DFT results

When a MoSeTe/W0.75Mo0.25S2 van der Waals heterostructure is calculated with r2SCAN+rVV10 with HSE06 band edges (remark: this method failed a lab check: barrier for holes), the valence band offset Ev(bottom layer) − Ev(top layer) is -0.921 eV.
When a CdBr2/MoSe2 van der Waals heterostructure is calculated with r2SCAN+rVV10 with HSE06 band edges (remark: this method failed a lab check: barrier for holes), the valence band offset Ev(bottom layer) − Ev(top layer) is 2.29 eV.
When a CdBr2/W0.75Mo0.25Se2 van der Waals heterostructure is calculated with r2SCAN+rVV10 with HSE06 band edges (remark: this method failed a lab check: barrier for holes), the valence band offset Ev(bottom layer) − Ev(top layer) is 2.56 eV.
When a MoSSe/WSi2N4 van der Waals heterostructure is calculated with r2SCAN+rVV10 with HSE06 band edges (remark: this method failed a lab check: barrier for holes), the valence band offset Ev(bottom layer) − Ev(top layer) is -0.138 eV.
When PtSTe on HfNBr is calculated with r2SCAN+rVV10 with HSE06 band edges (remark: this method failed a lab check: barrier for holes), the valence band offset Ev(bottom layer) − Ev(top layer) is -2.08 eV.
When a Ca(OH)2/W0.5Mo0.5S2 van der Waals heterostructure is calculated with r2SCAN+rVV10 with HSE06 band edges (remark: this method failed a lab check: barrier for holes), the valence band offset Ev(bottom layer) − Ev(top layer) is 0.0764 eV.
We ran r2SCAN+rVV10 with HSE06 band edges on a Bi2Te3/In2Se3-oct van der Waals heterostructure (remark: this method failed a lab check: barrier for holes) and found that its valence band offset Ev(bottom layer) − Ev(top layer) is -1.12 eV.
When a MoTeSe/PtSeS van der Waals heterostructure is calculated with r2SCAN+rVV10 with HSE06 band edges (remark: this method failed a lab check: barrier for holes), the valence band offset Ev(bottom layer) − Ev(top layer) is -0.884 eV.
We ran r2SCAN+rVV10 with HSE06 band edges on a MoSSe/MoTeS van der Waals heterostructure (remark: this method failed a lab check: barrier for holes) and found that its valence band offset Ev(bottom layer) − Ev(top layer) is -0.590 eV.
When WSeS on HfS2 is calculated with r2SCAN+rVV10 with HSE06 band edges (remark: this method failed a lab check: barrier for holes), the valence band offset Ev(bottom layer) − Ev(top layer) is -0.965 eV.
When a WS2/Sb2Te3 van der Waals heterostructure is calculated with r2SCAN+rVV10 with HSE06 band edges (remark: this method failed a lab check: barrier for holes), the valence band offset Ev(bottom layer) − Ev(top layer) is 0.650 eV.
We ran r2SCAN+rVV10 with HSE06 band edges on SnO on BiITe (remark: this method failed a lab check: barrier for holes) and found that its valence band offset Ev(bottom layer) − Ev(top layer) is 0.364 eV.
We ran r2SCAN+rVV10 with HSE06 band edges on a WTeS/GeS van der Waals heterostructure (remark: this method failed a lab check: barrier for holes) and found that its valence band offset Ev(bottom layer) − Ev(top layer) is 0.498 eV.
When a GaS/MoSTe van der Waals heterostructure is calculated with r2SCAN+rVV10 with HSE06 band edges (remark: this method failed a lab check: barrier for holes), the valence band offset Ev(bottom layer) − Ev(top layer) is 2.07 eV.
We ran r2SCAN+rVV10 with HSE06 band edges on a phosphorene/SnSe van der Waals heterostructure (remark: this method failed a lab check: barrier for holes) and found that its valence band offset Ev(bottom layer) − Ev(top layer) is 0.618 eV.
When a WSTe/WSe2 van der Waals heterostructure is calculated with r2SCAN+rVV10 with HSE06 band edges (remark: this method failed a lab check: barrier for holes), the valence band offset Ev(bottom layer) − Ev(top layer) is -0.569 eV.
When a HfNBr/W0.5Mo0.5Se2 van der Waals heterostructure is calculated with r2SCAN+rVV10 with HSE06 band edges (remark: this method failed a lab check: barrier for holes), the valence band offset Ev(bottom layer) − Ev(top layer) is 1.57 eV.
When a WTeS/W0.25Mo0.75Se2 van der Waals heterostructure is calculated with r2SCAN+rVV10 with HSE06 band edges (remark: this method failed a lab check: barrier for holes), the valence band offset Ev(bottom layer) − Ev(top layer) is 0.488 eV.
We ran r2SCAN+rVV10 with HSE06 band edges on Cu2WS4 on WS2 (remark: this method failed a lab check: barrier for holes) and found that its valence band offset Ev(bottom layer) − Ev(top layer) is 0.495 eV.
We ran r2SCAN+rVV10 with HSE06 band edges on a MoTeSe/W0.25Mo0.75Te2 van der Waals heterostructure (remark: this method failed a lab check: barrier for holes) and found that its valence band offset Ev(bottom layer) − Ev(top layer) is 0.694 eV.
When a PtS2/ZrS2 van der Waals heterostructure is calculated with r2SCAN+rVV10 with HSE06 band edges (remark: this method failed a lab check: barrier for holes), the valence band offset Ev(bottom layer) − Ev(top layer) is -0.0711 eV.
When a W0.25Mo0.75Te2/MoTe2 van der Waals heterostructure is calculated with r2SCAN+rVV10 with HSE06 band edges (remark: this method failed a lab check: barrier for holes), the valence band offset Ev(bottom layer) − Ev(top layer) is -0.108 eV.
We ran r2SCAN+rVV10 with HSE06 band edges on a SnS2/GaGeTe van der Waals heterostructure (remark: unreliable, as it has next to no gap; this method failed a lab check: barrier for holes) and found that its valence band offset Ev(bottom layer) − Ev(top layer) is 2.04 eV.
When an InOCl/PtSe2 van der Waals heterostructure is calculated with r2SCAN+rVV10 with HSE06 band edges (remark: this method failed a lab check: barrier for holes), the valence band offset Ev(bottom layer) − Ev(top layer) is 2.84 eV.